Simulation summary

At the rev-vdW-DF2 level, the band of the Si-O stretch of O bonded to Si and two Zr (mixed with the skeletal bend at Si bonded to three C and O; one mode per cell) at the reacting site after the step SiMe3(NMe2) → SiMe3* + NMe2* on (1̄11)-oriented monoclinic ZrO₂ with a bare surface (1.3 nm² cell) (remark: not checked against measurements; the product may have lower forms) shows an infrared intensity (per cell, field normal to the surface) of 120 km/mol. At the GGA-PBEsol level, the band of the rock of CH3 bonded to N (the 3rd highest in wavenumber of 4 such; 3 modes per cell) at the reacting site after the step N-H* + Hf(NMe2)4 → N-Hf(NMe2)3* + HNMe2 on a-Si₃N₄ surface (4.3 NH₂ nm⁻², 4.3 NH nm⁻²) (1.2 nm² cell) (remark: not checked against measurements; one small patch, and a learned potential made the glass; the product may have lower forms) shows an infrared intensity (per cell, field normal to the surface) of 0.9 km/mol. According to GGA-PBEsol, the band of the Si-Si stretch of Si bonded to three C and Si (mixed with the motion of the slab's own bonds; one mode per cell) at the reacting site after the step SiMe3(NMe2) → SiMe3* + NMe2* on bare Si(100), with buckled dimers (p(2×2)) (1.2 nm² cell) (remark: not checked against measurements; the product may have lower forms) has an infrared intensity (per cell, field normal to the surface) of 0.1 km/mol. At the r2SCAN+rVV10 level, the band of the bend of OH bonded to Hf (one mode per cell) at the reacting site after the step Hf-O-H* + SiH(NMe2)3 → Hf-O-SiH(NMe2)2* + HNMe2 (earlier: HfCl4 binds at O-H and loses Cl as HCl, then H2O replaces the grafted group's Cl with OH, releasing HCl (three times)) on (101) surface of α-cristobalite SiO₂ with 4.9 Q³ silanols/nm² (1.6 nm² cell) (remark: not checked against measurements; the product may have lower forms; less sure, as it couples to atoms that were held) shows an infrared intensity (per cell, field normal to the surface) of 8.6 km/mol. At the GGA-PBEsol level, the band of the bend of OH bonded to two Zn (the lower in wavenumber of 2 such; one mode per cell) at the reacting site after the step O-H* + O-AlCl2* → (O)2AlCl* + HCl (earlier: AlCl3 monomer binds at O-H and loses Cl as HCl) on a-InGaZnO₄ terminated by OH at an areal density of 6.9 nm⁻² (1.2 nm² cell) (remark: not checked against measurements; one small patch, and a learned potential made the glass; other bonds also changed, which the equation doesn't show; the product may have lower forms) shows an infrared intensity (per cell, field normal to the surface) of 0.4 km/mol. At the rev-vdW-DF2 level, the band of the rock of CH3 bonded to O (2 modes per cell) at the reacting site before the step OMe* → O* + CH3* (earlier: OMe is adsorbed alone) on bare Ru(0001) (1.0 nm² cell) (remark: not checked against measurements) shows an infrared intensity (per cell, field normal to the surface) of 0.0 km/mol. According to r2SCAN+rVV10, the band of the C-C stretch of CH bonded to two C and Ir (mixed with the C-C stretch of C bonded to three C; one mode per cell) at the reacting site after the step Pt(MeCp)Me3 → Pt(MeCp)Me2* + Me* on clean Ir(111) (1.0 nm² cell) (remark: not checked against measurements; other bonds also changed, which the equation doesn't show; the product may have lower forms) has an infrared intensity (per cell, field normal to the surface) of 0.0 km/mol. According to rev-vdW-DF2, the band of the N-H stretch of NH bonded to two Hf and Mo (one mode per cell) at the reacting site after the step N-H* + MoO2Cl2 → N-MoO2Cl* + HCl on aminated monoclinic HfO₂(001) with 3.8 bridging NH₂ and 3.8 bridging OH per nm² (1.1 nm² cell) (remark: not checked against measurements; the product may have lower forms) has an infrared intensity (per cell, field normal to the surface) of 0.7 km/mol. According to r2SCAN+rVV10, the band of the Al-O stretch of OH bonded to two Al (mixed with the bend of OH bonded to two Al; 3 modes per cell) at the reacting site after the step O-H* + MoCl5 → O-MoCl4* + HCl on hydroxylated α-Al₂O₃(0001) surface with 15.3 bridging OH groups per nm² (1.4 nm² cell) (remark: not checked against measurements; the product may have lower forms; less sure, as it couples to atoms that were held) has an infrared intensity (per cell, field normal to the surface) of 26 km/mol. At the GGA-PBEsol level, the band of the Hf-N stretch of NH bonded to Al and Hf (mixed with the Hf-N stretch of NH2 bonded to Hf; one mode per cell) at the reacting site before the step N-H* + N-Hf(NH2)3* → (N)2Hf(NH2)2* + NH3 (earlier: HfCl4 binds at N-H and loses Cl as HCl, then NH3 replaces the grafted group's Cl with NH2, releasing HCl (three times)) on AlN(10-10), with one NH2 on each top Al and one H on each top N (0.9 nm² cell) (remark: not checked against measurements; another conformer than in r2SCAN+rVV10; less sure, as it couples to atoms that were held) shows an infrared intensity (per cell, field normal to the surface) of 1.5 km/mol. At the GGA-PBEsol level, the band of the C-O stretch of CO bonded to Mo (the 3rd highest in wavenumber of 3 such; one mode per cell) at the reacting site after the step Mo(CO)6 → Mo(CO)5* + CO* on clean W(110) (1.1 nm² cell) (remark: not checked against measurements; the product may have lower forms) shows an infrared intensity (per cell, field normal to the surface) of 35 km/mol. At the r2SCAN+rVV10 level, the band of the rock of CH3 bonded to N (mixed with the antisymmetric deformation of CH3 bonded to N; the highest in wavenumber of 3 such; 3 modes per cell) at the reacting site after the step Ge-H* + Hf(NMe2)4 → Ge-Hf(NMe2)3* + HNMe2 on Ge(100)-(2×1), with one H on each dimer atom (1.3 nm² cell) (remark: not checked against measurements; the product may have lower forms) shows an infrared intensity (per cell, field normal to the surface) of 14 km/mol.